- amorphous MgAl2O4, one H2 molecule, at one cell's bottleneck, in a ring of 3 Al, 1 Mg and 4 O atoms, centred 1.68 Å from the nearest atom of the undisturbed glass, closest contact H to Al 1.89 Å: PBE0-D3(BJ) on r2SCAN+rVV10 geometries (remark: not checked against measurements; a learned potential made the glass) barrier to permeation (highest point of the easiest path through the glass, relative to the free gas) 1.82 eV, barrier to diffusion (highest point of the easiest path through the glass, relative to the lowest site) 1.60 eV
- HfAl2O5 in the amorphous state, one Ar atom, at one cell's bottleneck, in a ring of 4 Al, 1 Hf and 5 O atoms, centred 0.97 Å from the nearest atom of the undisturbed glass, closest contact Ar to Al 2.41 Å: PBE0-D3(BJ) on r2SCAN+rVV10 geometries (remark: not checked against measurements; a learned potential made the glass; bonds of the glass change; a lower path may be missing) barrier to permeation (highest point of the easiest path through the glass, relative to the free gas) 5.22 eV, barrier to diffusion (highest point of the easiest path through the glass, relative to the lowest site) 4.04 eV
- GeS2 in the amorphous state, one HF molecule: PBE0-D3(BJ) on r2SCAN+rVV10 geometries (remark: not checked against measurements; a learned potential made the glass) barrier to permeation (highest point of the easiest path through the glass, relative to the free gas, median over 5 cells) -0.04 eV, barrier to diffusion (highest point of the easiest path through the glass, relative to the lowest site, median over 5 cells) 0.39 eV
- amorphous La2Si2O7, one He atom, at one cell's bottleneck, in a ring of 3 La, 1 Si and 4 O atoms, centred 1.87 Å from the nearest atom of the undisturbed glass, closest contact He to O 2.09 Å: r2SCAN on r2SCAN+rVV10 geometries (remark: not checked against measurements; a learned potential made the glass) barrier to permeation (highest point of the easiest path through the glass, relative to the free gas) 1.16 eV, barrier to diffusion (highest point of the easiest path through the glass, relative to the lowest site) 1.11 eV
- ZrSiO4 in the amorphous state, one H2 molecule, at one cell's bottleneck, in a ring of 2 Zr, 3 Si and 5 O atoms, centred 1.96 Å from the nearest atom of the undisturbed glass, closest contact H to O 2.12 Å: r2SCAN+rVV10 (remark: not checked against measurements; a learned potential made the glass) barrier to permeation (highest point of the easiest path through the glass, relative to the free gas) 0.83 eV, barrier to diffusion (highest point of the easiest path through the glass, relative to the lowest site) 0.92 eV, zero-point correction to the barrier to permeation 0.18 eV
- TiSi2O6 in the amorphous state, one CO2 molecule, at one cell's bottleneck, in a ring of 3 Ti, 3 Si and 6 O atoms, centred 2.28 Å from the nearest atom of the undisturbed glass, closest contact O to O 2.58 Å: r2SCAN on r2SCAN+rVV10 geometries (remark: not checked against measurements; a learned potential made the glass; for the intact gas, which may also react with the glass) barrier to permeation (highest point of the easiest path through the glass, relative to the free gas) 1.13 eV, barrier to diffusion (highest point of the easiest path through the glass, relative to the lowest site) 1.33 eV
- amorphous MgSiO3, one N2 molecule, at one cell's bottleneck, in a ring of 2 Mg, 4 Si and 6 O atoms, centred 1.88 Å from the nearest atom of the undisturbed glass, closest contact N to O 2.25 Å: r2SCAN+rVV10 (remark: not checked against measurements; a learned potential made the glass; a lower path may be missing) barrier to permeation (highest point of the easiest path through the glass, relative to the free gas) 2.99 eV, barrier to diffusion (highest point of the easiest path through the glass, relative to the lowest site) 2.59 eV, zero-point correction to the barrier to permeation 0.08 eV
- GeSe2 in the amorphous state, one CH4 molecule, in the limiting constriction of one cell, whose centre lies 2.25 Å from the nearest atom of the undistorted network, shortest contact 2.77 Å for H···Se: PBE0-D3(BJ) on r2SCAN+rVV10 geometries (remark: not checked against measurements; a learned potential made the glass) barrier to permeation (highest point of the easiest path through the glass, relative to the free gas) 0.63 eV, barrier to diffusion (highest point of the easiest path through the glass, relative to the lowest site) 0.96 eV